First-principles data

With HSE06, we obtain for L21 MnCo2Al (ε_biax = -0.8% in the (001) plane) (remark: doubtful) a strain energy of 0.228 meV atom⁻¹ and a ⟨σ∥⟩ (tension positive) of -0.655 GPa.
Calculations on TaRh2Al (P4/mmm, no. 123) with r²SCAN yield a cell volume per atom of 14 Å3/atom.
With PBEsol, we obtain for CaGeTe2 (R-3m, no. 166) a harmonic average of the effective mass of holes over crystal directions of 0.784 mₑ, a Voigt–Reuss–Hill shear modulus of 29.73 GPa, a modulus of elasticity (Hill average) of 73.70 GPa, an elastic constant C11 of 82.87 GPa and an elastic constant C12 of 20.22 GPa.
With r²SCAN, we obtain for ordered AlP0.4As0.6 (I-4m2, no. 119) (ε_biax = -2% in the (110) plane) a calculated Eg (direct) of 1.745 eV.
Calculations on SrBeSbH (P3m1, no. 156) (uniaxial strain ∥ [0001]: +3%, transverse dimensions constant) with DD-PBE0 yield a calculated Eg (direct) of 2.745 eV.
With r2SCAN+rVV10, we obtain for CSbO3 (R-3m, no. 166) a cell volume per atom of 13 Å3/atom.
Calculations on Au2Ag (Immm, no. 71) with LDA yield a calculated energy band gap of 0.0 eV.
With r²SCAN, we obtain for Ir5RhSi4 (C2/m) (remark: without LO-TO splitting) a maximum zone-center phonon frequency (no LO-TO splitting) of 466 cm^-1.
Calculations on CsRbAlInO4 (P2/m, no. 10) with r2SCAN+D3(BJ) yield an effective mass of electrons of 0.40 mₑ.
With SevenNet-l3i5 (machine-learned potential), we obtain for ZrGeO4 (I-4m2, no. 119) a formation enthalpy of -2.4 eV per atom.
Calculations on BaTiN2 (I-42d) with PBEsol yield an effective mass of electrons of 1.44 mₑ.
With PBEsol, we obtain for NiAg3In2 (P-3m1, no. 164) a cell volume per atom of 17 Å3/atom.